Simulation summary

Task: estimate the DFT-r2SCAN result for Zn7Be7Se10S4 (space group Fdd2).
Answer: atomic volume 18.9 A^3/atom